First-principles data

Task: estimate the HSE06 result for Ag2ZnGeSe4 [I-4].
Answer: calculated energy band gap 1.25 eV

Task: estimate the r2SCAN result for Sr3Ir2O8 [P-62c].
Answer: maximum local moment m_max 0.78 Bohr magnetons, saturation magnetization 0.00 T and E(lowest non-FM order) − E(FM) -38 meV per magnetic atom

Q: What does r2SCAN give for the (113) facet of V2Ru4ZnSn [P4/mmm]?
A: The surface formation energy is 2.46 J/m2.

Q: What does r2SCAN+rVV10 give for CdSi5As2 [P-4m2]?
A: The net magnetic moment μ is 0.00 Bohr magnetons per atom.

Q: What does r2SCAN with the coupling to phonons give for Tc9Ni [Amm2] (spin-orbit: if heavy)?
A: The electronic heat capacity coefficient calculated with r2SCAN, after any correction for spin-orbit interaction is 49.65 mJ/(mol K²).

Task: estimate the r2SCAN+rVV10 result for TiNbSi2Te2 [P4mm].
Answer: ΔH_f -0.63 eV/atom

Task: estimate the r2SCAN result for the (301) facet of Ti2ReB2 [P4/mbm].
Answer: E_vac − E_F 4.10 eV

Q: What does r2SCAN give for rocksalt CeS?
A: The ΔH_f is -2.35 eV/atom.
When it is measured, the formation enthalpy is -456.5 kJ/mol (cubic, 298 K).